Calculated properties

Compound & Space group & Case & Theory & Remark & Result \\
\hline
HfZrS2Te2 & Pm & neutral Zr-on-Hf antisite (site 2 of 2), 24-atom cell & PBE+D3(BJ) & - & average displacement of first-nearest-neighbor atoms away from the defect site 0.033 Å; largest host-atom relaxation distance 0.036 Å \\
Ir$_{2}$W & Fd-3m, #227 & - & rVV10 & - & density of states within about 0.4 eV of the Fermi energy 1.131 states/eV per atom \\
PtZrSi$_{2}$(100) & Pmn2$_{1}$, #31 & film thickness 8.2 Å & PW91 & doubtful: it includes the strain energy of another functional's geometry & specific surface energy 1.2 J/m2 \\
TiZrSi$_{4}$(010) & Pmmn, #59 & film thickness 7.2 Å & DFT (LDA) & - & work function 4.6 eV \\
C16 NiZr$_{2}$(101) & - & film thickness 4.1 Å & PET-OMat-S (machine-learned potential) & - & specific surface energy 1.6 J/m2 \\
Pb$_{3}$S$_{2}$Se & P-3m1, #164 & neutral O$_\text{i}$, 36-site supercell, all Δμ = 0 relative to the elemental phases & DFT-PBE & doubtful: it includes the strain energy of another functional's geometry & energy of formation 0.0 eV \\
AlCoPt & I4mm, #107 & - & DFT-PBE & - & magnetic moment per atom 0.3 μ_B/atom \\
NiPtGeSi(010) & P2$_{1}$/m, #11 & film thickness 7.1 Å & DFT-PBEsol & - & density of states within about 0.2 eV of the Fermi energy 0.534 states/eV per atom \\